Calculated properties

According to r2SCAN meta-GGA, interstitial Ge in amorphous SiBCN containing 8% H (charge state +2, averaged over the lowest-energy site in each cell) (remark: this method missed its lab check; the glass is a bond-switching model; the guest binds to a flaw of the glass in some cells) has a minimum interatomic distance to Ge of 1.89 angstrom.
According to rev-vdW-DF2, the band of the umbrella of CH3 bonded to Hf (one mode per cell) at the reacting site after the step O-H* + HfCp2Me2 → O-Hf(C5H5)2Me* + CH4 on α-cristobalite SiO2(101) with a single-silanol density of 4.9 nm⁻² (cell area 1.6 nm²) (remark: not checked against measurements; the product may have lower forms) has an I_IR per cell (E ⊥ surface) of 0.0 km/mol.
At the RPBE on r²SCAN+rVV10 geometries level, Ca adatom on free-standing 1H-MoSe2 monolayer with a MoSe_3 vacancy cut from the upper face, one Mo removed with three of its Se neighbours (remark: the same calculation in r2SCAN+rVV10 missed its lab check) shows an E_sheet + E_free atom − E_sheet+atom at the most stable site of 3.32 eV and a lowest-energy-site energy with respect to an adatom on the pristine monolayer of -2.88 eV.
At the HSE06 on r²SCAN geometries level, Pb-doped β-Ga2O3 (C2/m, 4.17% of Ga sites substituted, 1.6×10²¹ cm⁻³) (periodic neutral impurity centers of C_1h symmetry, 6 O in the first coordination shell, pristine r2SCAN lattice vectors, non-SOC calculation) (remark: not checked against measurements; another form is close in energy, and other methods may prefer it) shows a theoretical mean energy of the in-gap dopant band (majority spin, VBM = 0) of 2.70 eV, a theoretical offset from the valence band maximum to the bottom of the majority-spin in-gap dopant band of 2.39 eV, a theoretical E_top − E_VBM of the majority-spin in-gap impurity band of 2.78 eV, a majority-spin in-gap impurity band (IB) filling factor of 100 %, a Pb-projected weight of the in-gap impurity band (majority spin) of 41 % and a total projected weight on Pb's neighbors of the in-gap impurity states in the majority spin channel of 48 %.
According to HSE06 hybrid DFT, interstitial Mn in zinc-blende SiGe in F-43m (an ordered alloy, charge +2, spin 5/2, about Td symmetry, nucleus: Ge with 4 Si at 2.40 to 2.47 Å and 1 Mn at 2.83 Å, 2.83 Å from the atom with the most spin, mean of 6 alike) (remark: the isotropic part lacks core polarization) has a ⁷³Ge principal hyperfine coupling constant of smallest magnitude of -1.48 MHz, a ⁷³Ge principal hyperfine coupling constant of intermediate magnitude of -1.56 MHz and a ⁷³Ge principal hyperfine coupling constant (largest in magnitude) of -3.04 MHz.
According to HSE06 hybrid DFT, the manganese–oxygen complex (Mn_Ga–O_N) in wurtzite GaN (charge state +1, S = 2, approximately Cs symmetry) has a net unpaired spin on all gallium atoms combined of 0.09 electrons, a net unpaired spin on all manganese atoms combined of 3.88 electrons, a net unpaired spin on all nitrogen atoms combined of -0.03 electrons and a net unpaired spin on all oxygen atoms combined of 0.07 electrons.
At the harmonic transition-state theory on rev-vdW-DF2 level, the dissociation of Si2H6* into SiH3SiH2* and H* on the Si-terminated TaSi2(10-12) surface precovered with 11.8 Si atoms/nm² (surface cell area 1.53 nm²) (remark: this method missed its lab check on clean surfaces' barriers) shows a base-10 logarithm of the forward reaction rate constant in s⁻¹ at 200 °C of 5.7, a base-10 logarithm of the forward reaction rate constant in s⁻¹ at 300 °C of 6.8, a base-10 logarithm of the forward reaction rate constant in s⁻¹ at 400 °C of 7.6, a lg(k_rev/s⁻¹) at 300 °C, site-normalised, unit coverages of -3.0 and a log10 of the reactive sticking probability at 300 °C of -4.7.
At the HISS level, a vacancy of Ga next to interstitial H in beta-Ga2O3 in C2/m (on the Ga site with 4 O neighbours at a mean 1.84 Å, net spin 1 μB at charge +1 and 2 μB at charge 0, in a metastable form at charge +1) (remark: may be a broken-symmetry spin state; one charge is never the lowest (negative U); the spin is unsure; the host also self-traps holes; such barriers missed their lab check, and real ones can be far lower) shows a Marcus hole-capture barrier, q = 0 of 0.00 eV.